Formula, Space group, Theory, Atomic volume [Å³/atom]
HS2Br3, P1, rev-vdW-DF2, 27.9